Calculated properties

DFT (r2SCAN) predicts that Al on Y's site next to Si on Y's site in cubic Y2O3 (Ia-3) (charge +1, C1 symmetry, local vibrational mode: the highest of 5, mainly a stretch of O-Si) has a fraction of the mode's kinetic energy on one O atom 1.66 Å from the defect Si atom of 0.46, a fraction of the mode's kinetic energy localized on the defect's Si atom of 0.45, a fraction of the mode's kinetic energy on one O atom 1.69 Å from the defect Si atom of 0.05 and an angle of the mode eigenvector to a ⟨110⟩ axis at the defect's silicon atom of 14 deg. LAK on r²SCAN geometries predicts that a Zn atom (bonded to 3 O; to 4 O without the defect; 3.88 Å from the defect) at an O vacancy holding one H (charge -1; as H on metal; the missing O was bonded to 4 Zn; nearest metals Zn at 1.9 Å, Zn at 1.9 Å, Zn at 2.0 Å, Zn at 2.5 Å and In at 3.0 Å) in amorphous In-Zn oxide (In:Zn = 1:5) (remark: such values missed their lab check; a learned potential made the glass; it may ionize in a larger cell; metals trap two of the electrons, and in HSE06 such forms are almost never as stable as charge +1) has a ⁶⁷Zn C_Q of -46.3 MHz. DFT (r2SCAN) predicts that an O atom (bonded to 2 Ga and 1 Zn at 1.86 to 1.97 Å) in a-In–Ga–Zn–O with cation ratio In:Ga:Zn = 1:4:1 (melt-quench model no. 7, without defects) (remark: such values missed their lab check; a learned potential made the glass) has a ¹⁷O NMR quadrupolar coupling parameter C_Q of 4.06 MHz and an EFG asymmetry parameter η of 0.20. r²SCAN+rVV10 predicts that the band of the antisymmetric deformation of CH3 bonded to Si (6 modes per cell) at the reacting site before the step O-SiMe3* + [AlMe2(OiPr)]2 → O-Al2Me3(OiPr)2* + SiMe4 (earlier: SiMe3(NMe2) binds at O-H and loses NMe2 as HNMe2) on (101)-oriented alpha-cristobalite SiO$_{2}$ with 4.9 Q3 Si-OH surface sites per nm² (cell area 1.6 nm²) (remark: not checked against measurements) has an out-of-plane IR intensity per cell of 9.5 km/mol. r²SCAN on r²SCAN+rVV10 geometries gives a surface N atom (bonded to 2 H and Hf, and to O of the adsorbate; donating an H bond to O; 0.8 Å above the adsorbate-free surface's top heavy atom) beside intact adsorbed O3 on aminated monoclinic HfO2(001), with 3.8 bridging NH2 and 3.8 bridging OH per nm² (coverage 0.95 per nm²) (remark: the surface is metastable, as it has a lower form; at best metastable, as a reacted form is lower; a bond of the surface opens) a ground-state partial charge on N from Bader analysis of -0.76 e and a Q$_{Bader}$ of N (final state, incl. core-hole charge) of -0.90 e. HSE06 on r²SCAN geometries predicts that an O atom (bonded to 3 Ga at 1.88 to 1.96 Å) in amorphous In-Ga oxide (In:Ga = 1:2) (defect-free, quenched sample 3) (remark: such values missed their lab check; a learned potential made the glass) has a ¹⁷O NMR quadrupolar coupling parameter C_Q of 6.56 MHz. hybrid DFT (HSE06) gives interstitial As in HfZrO4 (Cmmm) (remark: a lower state may be missing; a charge may not be stable; the carriers may be the host's own; the host's gap may be too narrow; this method missed its lab check) a (-4/-5) level's depth below the conduction band minimum of 0.33 eV. r²SCAN+rVV10 predicts that a free-standing (100) film of 8 cation layers cut from rock salt (Fm-3m) MgO (2×2 cell, with 4 HF taken up on each face per 35 Å² cell) (remark: not checked against measurements) has a d_1,2 (cation layers numbered from the surface, mean of both surfaces) of 3.242 Å, a d_2,3 (cation layers numbered from the surface, mean of both surfaces) of 2.088 Å, a d_3,4 (cation layers numbered from the surface, mean of both surfaces) of 2.096 Å and a d_4,5 (cation layers numbered from the surface, mean of both surfaces) of 2.096 Å. hybrid DFT (HSE06) predicts that a Co atom occupying a Hf lattice site (CoHf) in hafnium(IV) silicate (HfSiO$_{4}$) (I4$_{1}$/amd) (charge 0, spin 5/2, about Cs symmetry, nucleus: Si with 4 O at 1.58 to 1.66 Å, 3.3 Å from the atom with the most spin) has a Voronoi spin population of the atom of -0.013 electrons, a s contribution to the site's PAW-sphere spin magnetisation of -0.004 electrons, a l = 1 component of the spin population in the atom's PAW sphere of -0.009 electrons and an atomic d spin population ρ$_{d}$ (PAW sphere) of -0.004 electrons. r²SCAN ΔSCF on r²SCAN+rVV10 geometries predicts that a C atom (bonded to 3 H and C) of intact adsorbed EtCOOH on clean monoclinic ZrO$_{2}$($\bar{1}$11) slab (areal coverage of 0.75 per square nanometer) (remark: not checked against measurements; at best metastable, as a reacted form is lower; a bond of the surface opens) has a C 1s binding energy shift referenced to gas-phase C2H5COOH (C bonded to 3 H and C) of -1.19 eV, an initial-state part of the C 1s shift (relative to C bonded to 3 H and C in gaseous EtCOOH) of -0.02 eV and a final-state (screening) part of the C 1s shift (relative to C bonded to 3 H and C in gaseous EtCOOH) of -1.17 eV. HSE06 on r²SCAN geometries gives a Ga atom (bonded to 4 O; to 5 O without the defect; 3.05 Å from the defect) at an O vacancy holding one H (charge -1; as H on metal; the missing O was bonded to 1 In and 2 Ga; nearest metals Ga at 1.7 Å, In at 1.8 Å, Ga at 2.1 Å, Ga at 3.0 Å and Ga at 3.5 Å) in amorphous In-Ga-Zn oxide (In:Ga:Zn = 2:3:1) (remark: such values missed their lab check; a learned potential made the glass; the structure isn't a minimum in HSE06; metals trap two of the electrons, and in HSE06 such forms are almost never as stable as charge +1; includes a lasting rearrangement of the glass) a ⁷¹Ga quadrupole coupling constant (C_Q) of 12.6 MHz. PBE0-D3(BJ)//ωB97X-D3(BJ) gives gaseous Mo(PMe3) (name: (trimethylphosphine)molybdenum) (remark: not checked against measurements) a vertical detachment energy of the anion (weakly bound fragments) of 0.50 eV. HSE06 on r²SCAN geometries gives Zn_Al substitutional defect at a 30° Shockley partial with P core in aluminum monophosphide (AlP) (F$\bar{4}$3m) (Burgers vector 1/6⟨112⟩, line along ⟨110⟩, glide plane (111), core structure: glide set, with its core atoms paired along the line, one defect per 15.5 Å of line) (remark: the same calculation in r2SCAN missed its lab check in Si; includes the potential of a charged line, which depends on the cell) a binding energy to the dislocation in charge state -1 (positive = attractive) of 0.46 eV. LC-ωPBE-D3(BJ)/SMD//B3LYP-D4 gives the aqueous cleavage of the Sn-O bond of SnF3-OSn(OH)3 (a cluster model of SnO2) by H3PO4 (3 further explicit waters, etchant at 1 mol/L, an alternative to the lowest path found, a path on which the metal first binds the new group) (remark: this method missed its lab check; rough, as a constrained structure stands in for a saddle; the metal has fewer neighbors than in many solids, so may react far more easily than its film; the metal may hold too few waters; ωB97M-V's barriers on metals are below measured ones; forms with a further bridge, which can be much lower, were left out) a Gibbs energy of activation at 25 °C taken as the largest increase from the reactants or any preceding minimum of 71.1 kJ/mol. harmonic transition-state theory on RPBE//rev-vdW-DF2 gives the reaction Al(CH3CH(CH2)CH3)(dmap)* → Al(dmap)* + CH3CH(CH2)CH3* on Al/Cu-terminated θ-CuAl2(101) (dmap: 1-dimethylamino-2-propoxide) a log₁₀ of the forward rate constant k$_{f}$ (s⁻¹) at 200 °C of 2.6, a log₁₀ of the forward rate constant k$_{f}$ (s⁻¹) at 300 °C of 4.4, a log₁₀ of the forward rate constant k$_{f}$ (s⁻¹) at 400 °C of 5.7 and a log10 of the reverse rate constant in s⁻¹ at 300 °C, per site at unit coverages of 3.6. r²SCAN ΔSCF on r²SCAN+rVV10 geometries predicts that an N atom (in C4H12NSi; bonded to 2 C and Si, and to Al of the surface) of reacted SiMe3(NMe2) (split into C4H12NSi (on Al and O) and CH3 (on Al)) on clean amorphous Al$_{2}$O$_{3}$ surface (areal coverage of 0.90 per square nanometer) (remark: its lab check passed, but had no case like this; one small patch, and a learned potential made the glass; other products may be lower) has a N 1s core ionization energy (relative to the vacuum level of the surface with no adsorbate, calibrated using one experimental peak) of 405.16 eV. r²SCAN+rVV10 gives hexagonal 2H-WSe$_{2}$ (P63/mmc) with W sites 4.17% occupied by Hf (6.7×10²⁰ dopants/cm³) (bulk layered crystal, ordered array of neutral dopants, lattice fixed at undoped r2SCAN+rVV10, site symmetry -6m2) (remark: not checked against measurements) a ⟨d$_{NN}$⟩ around Hf of 2.611 Å, a Hf displacement from the substitutional site of 0.00 Å and a mean undoped-host bond length at the substitution site of 2.533 Å. r²SCAN+rVV10 predicts that perovskite BaTiO$_{3}$:La,Ga (4 La_Ba + 4 Ga_Ti per 8 f.u.) (single quasirandom atomic arrangement, relaxed to σ$_{ij}$ = 0) (remark: not checked against measurements) has an energy measured from the phase-separated perovskites 0.5 BaTiO$_{3}$ + 0.5 LaGaO$_{3}$ of 49.3 meV per formula unit. r²SCAN+rVV10//rev-vdW-DF2 predicts that the reaction SiH3CH3* → CH3* + SiH3* on Si-terminated Mo3Si(110) precovered with 7.4 CH3 per nm² (surface cell area 1.35 nm²) (remark: not checked against measurements; the layer rearranges into a higher form than its reference, and a lower one may exist; the layer rearranges into a lower form than its reference; the layer has a lower arrangement that the search missed) has a ΔE$_{rxn}$ (species adsorbed separately) of 0.61 eV. hybrid DFT (HSE06) gives a Be atom occupying a Si lattice site adjacent to a Be atom occupying a Si lattice site (BeSi–BeSi) in 4H-carborundum (P6$_{3}$mc) (4H polytype, charge -1, spin 1/2, on the hexagonal site of Si and the hexagonal site of Si, about C1 symmetry, nucleus: Si with 4 C at 1.87 to 1.89 Å, 1.87 Å from the atom with the most spin) a Voronoi spin population of the atom of 0.004 electrons, a s contribution to the site's PAW-sphere spin magnetisation of -0.003 electrons, a l = 1 component of the spin population in the atom's PAW sphere of -0.006 electrons and an atomic d spin population ρ$_{d}$ (PAW sphere) of 0.008 electrons. DFT (r2SCAN) predicts that Ni at the coincidence interface of Ru(0001) with Ta-terminated WC-type TaN(0001) (one solute atom per 1.01 nm², matched at 16:13 surface cells, rotated by 13.9°, TaN strained by 2.2% and 2.2%) (remark: this method missed its lab check; an idealized interface, with no sites tried inside the TaN; the host has moments that may be an artifact; the conductor would break within itself first) has a Rice-Wang change in cleavage work per impurity atom (negative when embrittling), impurity left on the Ru side of the cleaved interface of 0.33 eV and a work of separation with solute minus that without, per area (solute on the Ru side of the fracture) of 0.05 J/m^2. r²SCAN with HSE06 band edges gives Pt on B's site in cubic BAs (F-43m) (remark: spin-orbit coupling matters here, and is left out; less sure for a partly filled d or f shell) a (+1/0) level relative to the valence band maximum of 0.64 eV, a (+1/0) level's depth below the conduction band minimum of 1.19 eV, a (0/-1) level relative to the valence band maximum of 1.29 eV and a (0/-1) level's depth below the conduction band minimum of 0.54 eV. PBEsol on HSE06 geometries predicts that S on Si's site next to interstitial N in diamond cubic Si (Fd-3m) (charge 0, spin 1/2, about Cs symmetry, nucleus: Si with 4 Si at 2.35 to 2.36 Å, 3.87 Å from the atom with the most spin) (remark: the cell is far too small for this state) has a Voronoi spin population of the atom of 0.009 electrons. DFT (r2SCAN) gives a Zn atom (bonded to 4 O; 2.42 Å from the defect) at an O vacancy with one H 2.7 Å away (charge -1; as H on metal; the missing O was bonded to 4 In; the metals nearest to the vacant site are In at 1.9 Å, In at 2.3 Å, In at 2.6 Å, In at 2.7 Å and In at 2.8 Å) in amorphous In-Ga-Zn oxide (In:Ga:Zn = 3:1:1) (remark: not checked against measurements; a learned potential made the glass; it may ionize in a larger cell; metals trap two of the electrons, and in HSE06 such forms are almost never as stable as charge +1; without the cell's charged background, about 0.2 eV higher per unit of positive charge; with the core hole its sign may differ) a Zn 1s binding energy shift in the initial-state approximation, relative to the Zn mean in the pristine film of -0.36 eV and a defect-induced initial-state shift in the Zn 1s binding energy of the same atom of -0.28 eV. rev-vdW-DF2 predicts that the reaction RuO(EtCp)* → RuO* + (EtCp)* on Ru(10-11) (remark: DFT didn't follow the whole path) has a length of the breaking Ru-C bond in the transition state of 2.68 Å, a ν$_{imag}$ of the transition state (magnitude, slab frozen) of 63 cm-1, a net atomic Bader charges summed over the adsorbate in the transition state of -0.93 e and a ZPE(TS) − ZPE(reactant state) of -0.08 eV. rev-vdW-DF2//r²SCAN+rVV10 gives the ligand transfer F* + BCl3 → Cl* + BFCl2, which hands Cl to the added Zn atom (originally bonded to 5 F) on ZnF$_{2}$ (110) with one ZnF$_{2}$ unit added (1.65 nm² surface cell) (remark: r2SCAN+rVV10 missed its lab check on barriers; the product has a lower form) a maximum energy climb along the path through desorption, from any state to a later one of 0.59 eV. RPBE//r²SCAN+rVV10 gives the ligand transfer F* + AlCl(CH3)2 → CH3* + AlFCl(CH3), which hands CH3 to a top Zr atom (originally bonded to 6 F) on β-ZrF$_{4}$($\bar{1}$11) slab (1.80 nm² surface cell) (remark: not checked against measurements) an energy of the lowest-energy bound state located relative to the separated reactants of -0.01 eV and a ΔE$_{r}$ from the lowest-energy bound state found to the separated products of 0.65 eV. optB88-vdW//rev-vdW-DF2 predicts that NH$_{2}$NH on Ir(111) in the presence of preadsorbed EtCp (1.2 ligands/nm²) (surface cell area 1.61 nm²) (remark: the same calculation in rev-vdW-DF2 missed its lab check on clean surfaces; the clean surface's cell may differ in width) has a change in adsorption energy relative to the clean surface (positive = weaker binding) of 0.37 eV. DFT (r2SCAN) predicts that a Zn atom (bonded to 4 O; 3.86 Å from the defect) at an O vacancy with one H 3.6 Å away (charge -1; as H on metal; the missing O was bonded to 4 Zn; the metals nearest to the vacant site are Zn at 1.6 Å, In at 1.6 Å, Zn at 1.9 Å, Zn at 3.3 Å and Zn at 3.5 Å) in a-In–Ga–Zn–O with cation ratio In:Ga:Zn = 1:3:6 (remark: such values missed their lab check; a learned potential made the glass; metals trap two of the electrons, and in HSE06 such forms are almost never as stable as charge +1) has a ⁶⁷Zn C_Q of 26.7 MHz and an EFG asymmetry parameter η of 0.06. DFT-LDA gives polar o-Hf$_{0.75}$Zr$_{0.25}$O$_{2}$ with 3.12% of the cations replaced by Ti (fully relaxed, one Hf$_{23}$Zr$_{8}$TiO$_{64}$ SQS, uniform shift-across (SA) switching path through Pbcm, O passing through the cation planes) (remark: the same calculation in r2SCAN+rVV10 missed its lab check; real films switch at far lower fields) an E$_{c}$ (intrinsic, max. path slope, forward) of 16.7 MV/cm and a backward-switching intrinsic E$_{c}$, from the steepest gradient of the energy–polarization path of 16.8 MV/cm. rev-vdW-DF2//r²SCAN+rVV10 predicts that the etch step CH3F(g) → CH3 (on 1 As) + F (on 1 In) (CH3F breaking its C-F bond) on bare InAs(110) (1.57 nm² cell) (remark: not checked against measurements) has an adsorption energy ΔE$_{ads}$ of the unreacted species (more negative = more strongly bound) of -0.35 eV and an energy of reaction (infinitely separated reactants to product) of -1.11 eV. DFT (r2SCAN) gives a N-on-B antisite (NB) in h-boron nitride (N↑ − N↓ equivalent to 1 μB at q = +1 and 0 μB at q = 0) (remark: other motions may carry the capture; such barriers missed their lab check, and real ones can be far lower) a Marcus electron-capture barrier, q = +1 of 1.48 eV.